H-saturated Si(111) (one H per top Si) after 5.2 nm⁻² of exchange, F replacing H, one impact of a neutral 25 eV Ar atom, incident along the normal, on a line that passes 1.28 Å from F 1.6 Å above the top and 1.25 Å from Si 0.1 Å below the top, slab at 0 K | r²SCAN molecular dynamics (remark: one trajectory, not a mean) | maximum depth d_max of Ar below the topmost host atom (negative above it) 2.25 Å | projectile–F d_min over the whole run 1.76 Å | projectile–H d_min over the whole run 2.59 Å | projectile–Si d_min over the whole run 2.03 Å | maximum Si recoil energy in the slab 1.22 eV | maximum F recoil energy in the slab 5.59 eV
reactant complex (RC) for the ligand-exchange reaction Nb(CH3)Cl4 + Al(CH3)3 → Nb(CH3)2Cl3 + Al(CH3)2Cl in the gas phase, singlet | ωB97X-D3(BJ) | S − S(separated reactants) at 298 K and 1 bar -159.0 J/(mol K) | Hirshfeld fragment charge (first reactant) 0.23 e
a bilayer of boron phosphide on MoSSe (Se-Mo-S from the bottom) in AbA Ab stacking, sites lettered from the bottom, anions in capitals, strained to a common lattice | optB86b-vdW (remark: not checked against measurements) | potential step (top vacuum minus bottom vacuum) -607.3 mV
splitting of the silicon–oxygen bond in Si(OH)F2-OH by the joint action of H3PO4 and the H3O⁺ cation in water, 3 further explicit waters, etchant at 1 mol/L, its parts already together, associative path | LC-ωPBE-D3(BJ)/SMD//B3LYP-D4 (remark: this method missed its lab check) | ΔG‡(25 °C, largest rise from reactants or any earlier minimum) 47.4 kJ mol⁻¹ | log10 of the Eyring rate constant per bond (s⁻¹) at 25 °C and 1 M preassociated etchant 4.5
monoclinic ZrO2 (P21/c), Ga on Zr's site next to Ta on Zr's site, charge -1, spin 1/2, about C1 symmetry, nucleus: Zr with 7 O at 2.04 to 2.28 Å, 3.42 Å from the atom with the most spin | r²SCAN on HSE06 geometries | Voronoi atomic spin population ρ 0.008 electrons
a-In–Ga–Zn–O with cation ratio In:Ga:Zn = 3:2:1, In atom (neighbours O at 2.08, 2.10, 2.12 and 2.15 Å; H at 1.98 Å; nearest metal Zn at 2.82 Å; 1.98 Å from the defect) at an O vacancy holding one H (charge +1; as H on metal; the missing O was bonded to 2 In, 1 Ga and 1 Zn; nearest metals In at 2.0 Å, In at 2.1 Å, Ga at 2.7 Å, Zn at 2.9 Å and Zn at 3.0 Å) | r²SCAN ΔSCF (remark: not checked against measurements; a learned potential made the glass; without the cell's charged background, about 0.2 eV higher per unit of positive charge) | In 3d binding energy relative to the average for indium in the defect-free film -0.25 eV
Zn on Si's site near the interface of amorphous SiO2 on amorphous InGaZnO4, 0.5 Å into the amorphous SiO2 from interface 2, at a site bonded to 4 O | r²SCAN (remark: one site in one model; includes a wider rearrangement of the stack; involves a charge at which the stack's own anions bond to each other; not converged with the cell's size; the same calculation in HSE06 missed its lab check) | effective correlation energy U for defect charge q = -1 0.48 eV
near-interfacial H_i defect in the Al2O3-on-4H-SiC(0001) structure, 0.4 Å into the amorphous Al2O3 from interface 2, the C face, (000-1), of 4H-SiC against Al2O3, bonded to 1 C at charge +1, bonded to 1 C at charge -1 | HSE06 (remark: one site in one model; includes a wider rearrangement of the stack; this method missed its lab check; includes rebonding) | mass-weighted atomic displacement on charge capture or emission, ΔQ (+1/-1) 17.3 amu^½ Å
HfO2 (Pca21, #29), Hf-site Sr paired with O-site N, in its lowest form at each charge | HSE06 (remark: not checked against measurements) | ε(0/-1) − Ev 2.23 eV | d(ET − EV)/dp, 0/-1 level -16 meV/GPa | pressure derivative of the (0/-1) level depth below the conduction-band minimum 25 meV/GPa
bare Pt(111), ordered monolayer of the carboxylic acid C12H24O3 (R-COOH → RCOO* + ½ H2, R = 11-hydroxyundecyl), 4.28 molecules per nm², 2 per cell | BEEF-vdW on rev-vdW-DF2 geometries (remark: not checked against measurements) | ΔE_rxn per molecule (vs uncoated surface + gas, negative if favourable) -0.51 eV | substrate workfunction (WF) before SAM deposition 5.92 eV
amorphous indium-zinc oxide (5:1 In:Zn), O atom (bonded to 3 In; 3.83 Å from the defect) at an O vacancy holding one H (charge -1; as H on metal; the missing O was bonded to 3 In; nearest metals In at 1.7 Å, In at 1.9 Å, In at 2.3 Å, Zn at 3.0 Å and In at 3.8 Å) | LAK on r²SCAN geometries (remark: such values missed their lab check; a learned potential made the glass; it may ionize in a larger cell; metals trap two of the electrons, and in HSE06 such forms are almost never as stable as charge +1) | ¹⁷O C_Q 2.70 MHz
amorphous gallium-zinc oxide (1:5 Ga:Zn), Zn atom (bonded to 4 O; 3.87 Å from the defect) at an O vacancy (charge 0; the missing O was bonded to 4 Zn; nearest metals Zn at 1.5 Å, Zn at 1.7 Å, Zn at 2.4 Å, Zn at 2.9 Å and Zn at 3.0 Å) | r²SCAN (remark: not checked against measurements; a learned potential made the glass; includes a lasting rearrangement of the glass; with the core hole its sign may differ) | initial-state Zn 1s core-level shift (CLS) from the mean Zn binding energy in the defect-free film 0.40 eV | Zn 1s BE shift (initial state only, same atom, defective minus pristine) 0.10 eV
gas-phase Al(CH3CH(CH3)O)(CH3)F + HF → Al(CH3CH(CH3)O)F2 + CH4 | transition-state theory with Eckart tunneling on ωB97M-V//ωB97X-D3(BJ) (remark: this method missed its lab check on rates; overstated, as the saddle lies below the reactants) | log10 of the high-pressure-limit rate constant (cm³ molecule⁻¹ s⁻¹) at 100 °C -11.5 | log10 of the high-pressure-limit rate constant (cm³ molecule⁻¹ s⁻¹) at 200 °C -11.8 | log10 of the high-pressure-limit rate constant (cm³ molecule⁻¹ s⁻¹) at 300 °C -12.0 | log10 of the high-pressure-limit rate constant (cm³ molecule⁻¹ s⁻¹) at 400 °C -12.1
the reaction cyclo[CH(O)CH2CH2CHCHCH2CH2CH]* → cod* + O* on Rh(100), cod: 1,5-cyclooctadiene | optB88-vdW//rev-vdW-DF2 (remark: the same calculation in rev-vdW-DF2 missed its lab check) | intrinsic activation energy of the surface step, from the adsorbed reactant 0.77 eV
[Pt(C3H2O4)2]²⁻ anion in water, square planar, singlet, ligand bound by 4 carboxyl O; ligand, in any protonation state: malonate | B3LYP-D4/C-PCM with no outer waters | Pt–O coordination distance for the bound carboxyl group 2.025 Å
bixbyite In2O3, O-site Te, net spin 0 μB at charge +2 and 1 μB at charge +1 | r²SCAN + one-dimensional multiphonon theory with HSE06 coupling (remark: one charge is never the lowest (negative U); the host also self-traps holes; the repulsion is overstated; such values missed their lab check badly, and real capture can be far faster) | hole trapping cross-section at room temperature, direct multiphonon mechanism, trap charge +1 before capture 4.2e-23 cm²
Hf on Ga's site with added H near the interface of amorphous Al2O3 on β-Ga2O3(-201), 2.3 Å into the β-Ga2O3 from interface 1 | r²SCAN (remark: one site in one model; its depth differs with its charge; not checked against measurements) | binding energy (positive if bound) relative to a free H atom (Fermi level at the VBM of β-Ga2O3) 4.39 eV | binding energy (positive if bound) relative to a free H atom (Fermi level at mid-gap of β-Ga2O3) 2.88 eV | binding energy (positive if bound) relative to a free H atom (Fermi level at the CBM of β-Ga2O3) 1.37 eV
InGaZnO4 in the amorphous phase, O atom (bonded to 1 In, 1 Ga and 1 Zn; 2.80 Å from the defect) at an O vacancy with one H 4.0 Å away (charge -1; as H on metal; the missing O was bonded to 1 In, 1 Ga and 1 Zn; the metals nearest to the vacant site are Ga at 1.4 Å, In at 1.7 Å, Zn at 2.2 Å, Zn at 3.3 Å and In at 3.5 Å) | r²SCAN (remark: not checked against measurements; a learned potential made the glass; metals trap two of the electrons, and in HSE06 such forms are almost never as stable as charge +1; without the cell's charged background, about 0.2 eV higher per unit of positive charge; with the core hole its sign may differ) | initial-state O 1s core-level shift (CLS) from the mean O binding energy in the defect-free film -0.12 eV | O 1s BE shift (initial state only, same atom, defective minus pristine) 0.30 eV
Ir(CF3C(O)CC(CF3)O) fragment adsorbed on the (100) surface of iridium | rev-vdW-DF2 | intra-adsorbate C–F bond length 1.35 Å
an O vacancy near the interface of SiO2 on the polar faces of Al0.25Ga0.75N, 1.0 Å into the amorphous SiO2 from interface 1, the metal face, (0001), of Al0.25Ga0.75N against SiO2, at a site bonded to 1 Al + 1 Si | HSE06 (remark: one site in one model; one charge is only metastable; this method missed its lab check; includes rebonding) | mass-weighted atomic displacement on charge capture or emission, ΔQ (0/-2) 12.7 amu^½ Å
PtSi (Pnma, #62), freestanding nanowire (growth direction [001], diameter 0.95 nm), 28 atoms per repeat, as Pt14Si14 | PBEsol on rescaled r²SCAN geometries (remark: partly reconstructed from the ideal cut) | smearing-broadened DOS(EF) for an in-gap Fermi level 0.286 states/(eV atom)
clean (111) surface of gold, etch step Cl2(g) → Cl (on 2 Au) + Cl (on 3 Au) (Cl2 breaking its Cl-Cl bond), 1.16 nm² cell | rev-vdW-DF2//r²SCAN+rVV10 (remark: not checked against measurements; a structure isn't fully relaxed) | barrier height measured from the initial state of the reaction path 0.03 eV | apparent activation barrier relative to the separated reactants -0.46 eV | backward reaction barrier 1.67 eV | highest overall barrier between any state and a later state on the energy profile 0.03 eV
single iron atom on the (211) face of molybdenum | GGA-PBEsol (remark: the same calculation in r2SCAN+rVV10 missed its lab check on barriers) | Ed (hopping, easiest direction) 0.486 eV | Ea (exchange mechanism, adatom with surface atom) 1.365 eV
CoSi2 (Fm-3m), cleavage through a sheet of Cu on Co sites in the (111) plane, fluorite-type structure, 2.05 Cu per nm² or 1 per 4 primitive cells of the plane, neutral cell, cut between atomic planes 1.53 Å apart, with Si outermost on both sides | PBEsol on rescaled r²SCAN geometries (remark: not checked against measurements) | relaxed ΔW_sep per Cu atom (bulk-to-surface E_seg, negative if embrittling) -0.41 eV | relative shift of the relaxed separation work from the pure-crystal value -3.9 % | relaxed work of separation W_sep (both surfaces combined) 3.29 J/m^2
A-La2O3, La-site Y paired with O-site N, charge 0, spin 1/2, on the O site with 6 La at a mean 2.73 Å, about Cs symmetry, nucleus: O with 4 La at 2.37 to 2.45 Å, 3.16 Å from the atom with the most spin | r²SCAN on HSE06 geometries (remark: in a test radical the isotropic part was over 25% off the all-electron value) | ¹⁷O isotropic hyperfine coupling constant -1.87 MHz | ¹⁷O dipolar hyperfine coupling T (A∥ = a_iso + 2T) -1.87 MHz
the reaction RuCp2* → Ru(Cp)* + (Cp)* on Ru(10-15) precovered with 8.9 NH per nm², 1.69 nm² cell | optB88-vdW//rev-vdW-DF2 (remark: the same calculation in rev-vdW-DF2 missed its lab check on clean surfaces' barriers) | intrinsic activation energy of the surface step, from the adsorbed reactant 1.67 eV | transition-state energy referenced to the vapor-phase reactant 0.65 eV
aqueous-phase oxidation by H2O2 of the Si-H bond in silicon modeled as a Si(SiH3)3-H cluster, 4 further explicit waters, etchant at 1 mol/L, multistep oxidation | B3LYP-D4/C-PCM (remark: this method missed its lab check) | ΔG(lower → upper point) at T = 25 °C using the barrier-determining pair from ωB97M-V 136.1 kJ mol⁻¹
a-In–Ga–Zn–O with cation ratio In:Ga:Zn = 3:1:1, O atom (bonded to 2 In, 1 Ga and 1 Zn at 1.80 to 2.26 Å), defect-free, quenched sample 5 | LAK on r²SCAN geometries (remark: such values missed their lab check; a learned potential made the glass) | ¹⁷O C_Q -2.04 MHz
β-Si3N4 (P63/m, #176), H interstitial defect paired with N-site O, on the N site with 3 Si neighbours at a mean 1.73 Å, net spin 0 μB at charge +2 and 1 μB at charge +1 | HISS (remark: one charge is never the lowest (negative U); the pair isn't bound at some charges; from an extrapolated curve; such values missed their lab check) | relaxation energy in charge state +1, from the equilibrium geometry of charge state +2 2.39 eV | Huang–Rhys factor on the q = +1 potential energy surface, starting from the q = +2 structure 53
SnF4 surface with (001) orientation, reaction SnBr2* + F* + HBr(g) → SnBr3* + HF(g) at a top Sn atom (originally bonded to 6 F), 1.65 nm² cell | rev-vdW-DF2//r²SCAN+rVV10 (remark: not checked against measurements; a state may be metastable) | ligand-uptake reaction energy 0.06 eV
wurtzite BeO (P63mc, #186), Sb diffusing interstitially, path: the lowest for long-range travel within one plane, charge -1 | r²SCAN (remark: not checked against measurements) | migration barrier 1.27 eV
gas-phase silylation Cu(acac)2 + SiHCl3 = Cu(SiCl3)(acac) + Hacac, Hacac: acetylacetone (enol), acac: acetylacetonate | PW6B95-D3(BJ)//ωB97X-D3(BJ) (remark: not checked against measurements) | ΔH of reaction at 298 K 102.2 kJ mol⁻¹